r2SCAN run on 4H-SiC (P63mc), P migration by the vacancy mechanism, path: the lowest for long-range travel within one plane, on Si's site, paired with a vacancy of Si, charge +1 (remark: a change of spin could lower the barrier; a rival form or path lies close; not checked against measurements) finished: lowest principal value of the saddle's elastic dipole less the ground state's orientation average (positive if it expands the crystal) = 1.9 eV, middle principal value of the saddle's elastic dipole less the ground state's orientation average (positive if it expands the crystal) = 20.8 eV, highest principal value of the saddle's elastic dipole less the ground state's orientation average (positive if it expands the crystal) = 30.0 eV
r2SCAN run on cubic diamond (carbon), In–vacancy pair moving on the C sublattice, path: the lowest for long-range travel, charge +1 (remark: this method missed its lab check) finished: lowest principal value of the saddle's elastic dipole less the ground state's orientation average (positive if it expands the crystal) = -17.5 eV, middle principal value of the saddle's elastic dipole less the ground state's orientation average (positive if it expands the crystal) = 19.2 eV, highest principal value of the saddle's elastic dipole less the ground state's orientation average (positive if it expands the crystal) = 61.0 eV
PBEsol run on HfO2 (Pca21), B migration by the interstitial mechanism, path: the lowest for long-range travel along one line, charge -1 (remark: a rival form or path lies close; not checked against measurements) finished: lowest principal value of the saddle's elastic dipole less the ground state's orientation average (positive if it expands the crystal) = -4.4 eV, middle principal value of the saddle's elastic dipole less the ground state's orientation average (positive if it expands the crystal) = 3.5 eV, highest principal value of the saddle's elastic dipole less the ground state's orientation average (positive if it expands the crystal) = 16.0 eV
RPBE run on fcc copper, Mn–vacancy pair moving on the Cu sublattice, path: the lowest for long-range travel (remark: a rival form or path lies close; the same calculation in PBEsol missed its lab check) finished: lowest principal value of the saddle's elastic dipole less the ground state's orientation average (positive if it expands the crystal) = -0.7 eV, middle principal value of the saddle's elastic dipole less the ground state's orientation average (positive if it expands the crystal) = -0.1 eV, highest principal value of the saddle's elastic dipole less the ground state's orientation average (positive if it expands the crystal) = 5.1 eV
r2SCAN run on θ-aluminium oxide (C2/m), interstitial W diffusion, path: the lowest for long-range travel along one line, charge +2 (remark: a rival form or path lies close; the supercell may bias an open shell's anisotropy; not checked against measurements) finished: lowest principal value of the saddle's elastic dipole less the ground state's orientation average (positive if it expands the crystal) = -12.7 eV, middle principal value of the saddle's elastic dipole less the ground state's orientation average (positive if it expands the crystal) = -8.8 eV, highest principal value of the saddle's elastic dipole less the ground state's orientation average (positive if it expands the crystal) = 9.8 eV
PBEsol run on wurtzite AlN (P63mc), Hf migration by the vacancy mechanism, path: the lowest for long-range travel, on Al's site, paired with a vacancy of Al, charge -2 (remark: a rival form or path lies close; not checked against measurements) finished: lowest principal value of the saddle's elastic dipole less the ground state's orientation average (positive if it expands the crystal) = -7.6 eV, middle principal value of the saddle's elastic dipole less the ground state's orientation average (positive if it expands the crystal) = 1.2 eV, highest principal value of the saddle's elastic dipole less the ground state's orientation average (positive if it expands the crystal) = 16.4 eV
HSE06 run on HfSiO4 (hafnium orthosilicate) (I41/amd), interstitial P diffusion, path: the lowest for long-range travel along one line, charge -1 (remark: not checked against measurements) finished: lowest principal value of the saddle's elastic dipole less the ground state's orientation average (positive if it expands the crystal) = -11.8 eV, middle principal value of the saddle's elastic dipole less the ground state's orientation average (positive if it expands the crystal) = -3.3 eV, highest principal value of the saddle's elastic dipole less the ground state's orientation average (positive if it expands the crystal) = 11.8 eV
RPBE run on face-centered cubic iridium, Zn–vacancy pair moving on the Ir sublattice, path: the lowest for long-range travel (remark: the same calculation in PBEsol missed its lab check) finished: lowest principal value of the saddle's elastic dipole less the ground state's orientation average (positive if it expands the crystal) = -2.7 eV, middle principal value of the saddle's elastic dipole less the ground state's orientation average (positive if it expands the crystal) = 3.1 eV, highest principal value of the saddle's elastic dipole less the ground state's orientation average (positive if it expands the crystal) = 14.3 eV